compound & space group & case & method & magnetization M [Bohr magnetons per atom] \\
\hline
Co5Ir & P4/mmm, tetragonal & -1.5% (001) biaxial strain, out-of-plane dimension fixed & r2SCAN & 1.7 \\